Calculated properties

r2SCAN+U predicts that CaInMoF6 [P-31c] has a calculated band gap of 3.77 eV.
r2SCAN+rVV10 gives tungsten molybdenum selenide (WMo2Se6) [#187] a calculated band gap of 1.07 eV.